Within r2SCAN+rVV10, Fe(110) on LiAlO2(100) (γ-LiAlO2 structure) (remark: this method failed a lab check: a work of adhesion's change between two substrates) is found to have a work of separation (WoS) of 1.21 J m-2 and a Wad (capped at 2γ_metal) of 1.21 J m-2. the hexagonal NbAu2(10-10)/orthorhombic PbBr2(001) interface was studied in r2SCAN+rVV10 with HSE06 band edges (remark: this method failed a lab check: a barrier's change between two metals on one substrate), where its n-SBH equals 0.39 eV. Within hybrid DFT (HSE06), Cs3Cu2CdBr9 [P-3m1, No. 164] is found to have a calculated E_gap of 0.85 eV. The 193Ir Mössbauer spectrum of Sc3Ir2Zn [P4/mmm, No. 123] was studied in DFT (r2SCAN), where its quadrupole splitting (QS) at the Ir site equals -0.30 mm/s, its principal component of the electric field gradient at the iridium site equals -1.93 ×10²¹ V/m² and its EFG asymmetry parameter η at the Ir site equals 0.00. Ti2FePt [P4/mmm, No. 123] was studied in r2SCAN+SOC, where its MCA constant equals -0.071 MJ/m³ and its anisotropy energy E_ani equals -0.026 meV per magnetic atom. Within r2SCAN+rVV10 with HSE06 band edges, Mn_Sc in Sc2TeSe2 [Immm, No. 71] (at the defect's most favorable μ limit) is found to have a defect formation energy ΔHD,q (q = +1, EF = EV) of 1.25 eV, a defect formation energy ΔHD,q (q = 0, EF = EV) of 0.99 eV and a defect formation energy ΔHD,q (q = -1, EF = EV) of 1.22 eV. La2IrPdAs2O2 [P-4m2, No. 115] was studied in DFT (r2SCAN), where its magnitude of e²qQ/h at the Ir site equals 42.9 MHz and its max. NQR freq. (Ir) equals 21.4 MHz. Within r2SCAN with HSE06 band edges, Gd_Sr in Sr6ScAl(BO3)6 [R-3, No. 148] is found to have a N_unpaired (excluding 4f, q = +1) of 0.00, a N_unpaired (excluding 4f, q = 0) of 1 and a N_unpaired (excluding 4f, q = -1) of 0.00. Within r2SCAN with HSE06 band edges, V_F in β-BaZrF6 (Wyck. 16o, x/a = 0.19, y/b = 0.13, z/c = 0.75) is found to have a (−1/0) acceptor level below the conduction band of 0.42 eV. Mn_Zn in tetragonal Sr2ZnMoO6 (at the defect's most favorable μ limit) was studied in r2SCAN with HSE06 band edges, where its defect formation energy ΔHD,q (q = 0, EF = EV) equals 0.11 eV. Within r2SCAN with HSE06's shift, a-Se-Sb (11 at.% Sb, balance Se) is found to have a calculated optical band gap (Tauc) of 1.573 eV and a real part of the refractive index at 1550 nm of 2.691. a Lu3Si5 contact on GaN(000-1) was studied in DFT (r2SCAN), where its interfacial energy equals 0.21 J m-2. The 193Ir Mössbauer spectrum of Sc2IrGe3 [Cm] was studied in DFT (r2SCAN), where its quadrupole splitting (QS) at the Ir site equals -1.39 mm/s, its principal component of the electric field gradient at the iridium site equals -8.96 ×10²¹ V/m² and its EFG asymmetry parameter η at the Ir site equals 0.16. Within DFT (r2SCAN), the 119Sn Mössbauer spectrum of Y5SnSi2 [I4/mcm, No. 140] is found to have a quadrupole splitting (QS) at the Sn site of 0.00 mm/s and a principal component of the electric field gradient at the tin site of 0.02 ×10²¹ V/m². RbTiVS4 [Cm, No. 8] was studied in r2SCAN+SOC, where its MCA constant equals 0.0032 MJ/m³ and its anisotropy energy E_ani equals 0.0033 meV per magnetic atom. Within DFT (r2SCAN), TaRuPt2 [P4/mmm, No. 123] is found to have a principal component of the electric field gradient at the tantalum site of 1.69 ×10²¹ V/m², a magnitude of e²qQ/h at the Ta site of 130 MHz and a max. NQR freq. (Ta) of 27.8 MHz.